Task: estimate the PBE+D3(BJ) result for the neutral selenium self-interstitial (Se_i) in hexagonal ordered W0.25Mo0.75Se2 [P-6m2, No. 187] (36-atom cell).
Answer: calculated widest gap near the Fermi level 0.473 eV and calculated gap between filled and empty levels 0.473 eV

Task: estimate the WC result for a copper-for-nickel substitution (Cu_Ni) in tetragonal CoNiSi4 [P4/mmm, No. 123] (1 in 4).
Answer: density of states within about 0.4 eV of the Fermi level 0.195 states/eV per atom

Q: What does DFT-PBE give for the (100) facet of monoclinic W2MoSi6 [C2/m, No. 12] (11.8 Å film)?
A: The density of states within about 0.2 eV of the Fermi level is 0.351 states/eV per atom.

Task: estimate the DFT-PBE result for a neutral sulfur-on-gold antisite defect (S_Au) (site 1 of 2) in monoclinic Au2SnS3 [Cc, No. 9] (36-atom cell).
Answer: net spin moment of the cell 1 μB and largest spin moment on one atom 0.107 μB

Task: estimate the DFT-PBEsol result for monoclinic La8O8TeSSe2 [C2/m, No. 12].
Answer: hole mass (harmonic mean over directions) 0.813 m_e and energy of mixing from La4O4SSe and La4O4TeSe in the P2/m structure 10.61 meV/atom

Task: estimate the DFT-PBEsol result for the (100) facet of orthorhombic CoFe [Cmmm, No. 65] (4.2 Å film).
Answer: density of states within about 0.2 eV of the Fermi level 1.482 states/eV per atom, spin polarisation near the Fermi level -69.47 % and largest spin moment on one atom 2.932 μB

Q: What does DFT-PBEsol give for the (11-20) surface of Mg5S4Te [R-3m] (3.8 Å film)?
A: The ionization potential is 5.2 eV.

Q: What does DFT-PBE give for monoclinic Ni2Au [C2/m, No. 12]?
A: The shortest distance between two atoms is 2.558 Å.